Calculated properties

BEEF-vdW on rescaled rev-vdW-DF2 geometries predicts that molybdenum incorporated at one Al lattice site 2.9 Å beneath the NiAl(100) surface (Al-terminated) (remark: the same calculation in rev-vdW-DF2 missed its lab check on pure metals) has a segregation energy (from the like site 5.7 Å deep, negative if this site is favored) of -0.23 eV.

r²SCAN (VASP) gives mercury on a cadmium site at an I2-type (0001) stacking fault in CdSe (P6₃mc, no. 186) (net charge 0 e) (remark: not checked against measurements) a segregation energy (on the site nearest the fault plane, negative if bound) of -0.009 eV and a change in the fault energy per 1% of sites (of the Cd sites, estimated for a dilute random solution) of -0.2 mJ/m².

RPBE on r²SCAN geometries gives S_Pt at the (111) intrinsic stacking fault in Pt (Fm3̄m, no. 225) (remark: not checked against measurements; a lower structure may be missing) a segregation energy (on the site nearest the fault plane, negative if bound) of -0.217 eV.

rev-vdW-DF2 predicts that one palladium atom substituting for nickel in the uppermost plane of the nickel-terminated (100) face of delta-Ni₂Si (b < a < c setting) (remark: this method missed its lab check on pure metals) has a segregation energy (from the like site 4.4 Å deep, negative if this site is favored) of -0.43 eV.

HSE06 on r²SCAN geometries (VASP) predicts that H_i at the (0001) quadruple Shockley-type stacking fault (4,4) in SiC (P6₃mc, no. 186) (4H polytype, Zhdanov symbol read towards the Si-terminated face, charge state q = +1) (remark: not checked against measurements; a relaxation didn't converge; uncertain by about 0.01 eV from the potential step across the fault) has a segregation energy (on the lowest site near the fault's middle, negative if bound, from the side of the polar fault on which the guest's energy is lower) of 0.074 eV.

rev-vdW-DF2 gives one Pd atom filling a single Si vacancy 3.0 Å beneath the Co/Si-terminated (100) facet of CoSi (remark: this method missed its lab check on pure metals) a segregation energy (from the like site 4.4 Å deep, negative if this site is favored) of -0.04 eV.